Calculations on BaAuP (space group P6₃/mmc, hexagonal) with r²SCAN+SOC yield a density of states within about 0.4 eV of the Fermi energy of 0.126 states/eV per atom. With vdW-DF-C09, we obtain for a substitutional Pt impurity at the Ir site in Ti₄IrAu (space group P4/mmm, tetragonal) (1 in every 4 substituted) a density of states within about 0.4 eV of the Fermi energy of 0.658 states/eV per atom. With BLYP, we obtain for In₃Au₆BiSb₂ (space group Cm, monoclinic) a density of states within about 0.4 eV of the Fermi energy of 0.360 states/eV per atom. Calculations on Mn substituting for Co (site 1 of 2) in Ru7Co3 (space group P-6m2) (16.7% Mn) with DFT (PBEsol) yield a density of states within about 0.4 eV of the Fermi energy of 1.000 states/eV per atom, a spin polarization ratio near the Fermi energy of -4.00 % and a max. atomic spin moment m_s of 1.194 μ_B.